With MACE-MPA-0+D3(BJ) (machine-learned potential), we obtain for rubidium hexachlorozirconate (I4/m) an incompressibility of 15 GPa.
With HSE06, we obtain for La2Ir2ZnPd intermetallic (C2/m) an incompressibility of 128 GPa.
Calculations on Co8NiAg intermetallic (P3m1) with PET-OMat-S (machine-learned potential) yield an incompressibility of 171 GPa.
With PBEsol, we obtain for potassium lanthanum bromide (K3LaBr6) (R-3) an incompressibility of 13 GPa.
With PBEsol, we obtain for palladium nickel sulfide (PdNi4S8) (F-43m) an incompressibility of 86 GPa.
With SevenNet-0 (machine-learned potential), we obtain for Hf6CO2 (P-31m) an incompressibility of 170 GPa.
With MACE-MPA-0 (machine-learned potential), we obtain for palladium platinum silver oxide (PdPtAg2O4) (P2/m) an incompressibility of 84 GPa.
With PBEsol, we obtain for Ag5Cu4 (P31m) an incompressibility of 134 GPa.
Calculations on Zr4Ir4FeCoNi2Al4 (I-42m) with PET-OMat-S (machine-learned potential) yield an incompressibility of 178 GPa.
With PBEsol, we obtain for MgLaNiAl intermetallic (Cmc21) an incompressibility of 71 GPa.
Calculations on BaIr2Sn2 intermetallic (P4/nmm) with PET-MAD-S 1.6 (machine-learned potential) yield an incompressibility of 93 GPa.
With HSE06, we obtain for Zr2NiAu3Al2 (P3m1) an incompressibility of 150 GPa.
With PET-OMat-S (machine-learned potential), we obtain for Mn2Ga2Sn intermetallic (P-3m1) an incompressibility of 86 GPa.
Calculations on Sc4IrNi2Cu intermetallic (R-3m) with PET-OMat-S (machine-learned potential) yield an incompressibility of 110 GPa.
Calculations on iron cobalt silicide (FeCoSi) (P-62m) with r2SCAN yield an incompressibility of 204 GPa.
With vdW-DF3-opt1, we obtain for TeS (C2) (remark: doubtful: it relaxed to a cell whose proportions differ from the given one's by over 8%) an incompressibility of 28 GPa.